Calculated properties

formula, symmetry, case, functional, remark, formation energy [eV]
GaZn2LaGe, P4/nmm, "neutral Ga vacancy, supercell size: 40 atoms, reference: pure elements", optB86b-vdW, doubtful: it includes the strain energy of another functional's geometry, 1.24
ScIn6GaN8, Pm, "neutral In vacancy (site 5 of 6), 32-atom cell, from the pure elements", LDA, doubtful: it includes the strain energy of another functional's geometry, 6.88
Mo2Se3Te, Pm, "neutral Mo vacancy (next to 2 Mo, 5 Se and 1 Te), 24-atom cell, from the pure elements", LDA, doubtful: it includes the strain energy of another functional's geometry, 2.87
IrScBa2O6, Fm-3m, "neutral O vacancy, supercell size: 30 atoms, reference: pure elements", r²SCAN, -, 3.82
Sr6SiSn2, P31m, "neutral Sn vacancy, supercell size: 27 atoms, reference: pure elements", LAK, doubtful: it includes the strain energy of another functional's geometry, 2.38
Pt5Mo, P-62m, "neutral Pt vacancy (next to 3 Mo and 9 Pt), 36-atom host supercell, Pt-rich regime", r2SCAN+SOC, doubtful: it includes the strain energy of another functional's geometry, 1.28
Mo4S2Se5Te, Pm, "neutral Te-on-Mo antisite (next to 1 S, 3 Se and 2 Te), 24-atom cell, from the pure elements", optB86b-vdW, doubtful: it includes the strain energy of another functional's geometry, 4.89
PtSr2NSb, P4/mmm, "neutral Sb vacancy, supercell size: 30 atoms, reference: pure elements", PET-OMAD-S (machine-learned potential), -, 1.23
Li2ClBr, P-4m2, "neutral Br vacancy, 32-atom cell, from the pure elements", MACE-MPA-0 (machine-learned potential), -, 2.93
Hf2ZrSnSe8, P2/m, "neutral Li interstitial, 24-atom cell, from the pure elements", rVV10, -, -2.01
Hf6InN, R-3, "neutral He interstitial, 32-atom cell, from the pure elements", OFR2, doubtful: it includes the strain energy of another functional's geometry, 2.77
AlGa2As3, P3m1, "neutral Ga vacancy (site 1 of 4), supercell size: 36 atoms, reference: pure elements", r²SCAN, doubtful, 3.73